Simulation summary

Lu-Ni-Al compound Lu2Ni2Al (space group Immm) by r2SCAN + spin-orbit coupling + Boltzmann transport (remark: the same calculation in r2SCAN missed its lab check) => a-axis phonon-limited resistivity at 373 K 13.9 μΩ·cm, b-axis phonon-limited resistivity at 373 K 59.7 μΩ·cm, c-axis phonon-limited resistivity at 373 K 30.1 μΩ·cm, direction-averaged phonon-limited resistivity at 373 K 24.6 μΩ·cm
Ca-Au compound CaAu2 (space group Imma) by r2SCAN + Boltzmann transport (remark: this method missed its lab check) => a-axis phonon-limited resistivity at 373 K 12.4 μΩ·cm, b-axis phonon-limited resistivity at 373 K 22.6 μΩ·cm, c-axis phonon-limited resistivity at 373 K 15.4 μΩ·cm, direction-averaged phonon-limited resistivity at 373 K 15.8 μΩ·cm
hexagonal Laves phase Os2Y by PBEsol + Boltzmann transport (remark: the same calculation in r2SCAN missed its lab check; the phonons aren't converged; the lattice has imaginary phonons at 295 K in one or more functionals; the mean free path is too short for Boltzmann transport to be reliable) => a-axis phonon-limited resistivity at 373 K 107 μΩ·cm, c-axis phonon-limited resistivity at 373 K 59.5 μΩ·cm, direction-averaged phonon-limited resistivity at 373 K 84.5 μΩ·cm